Simulation summary

crystal & space group & theory & result \\
\hline
Ba2NpVO6 & C2/m & r2SCAN+U & size of the spin moment per neptunium atom with spin-orbit interaction included 1.66 μ_B; size of the spin moment per vanadium atom with spin-orbit interaction included 1.47 μ_B \\
RaVF$_6$ & C2/m, #12 & r2SCAN+U & size of the spin moment per vanadium atom with spin-orbit interaction included 0.78 μ_B; net spin moment with SOC 1.00 μB per formula unit \\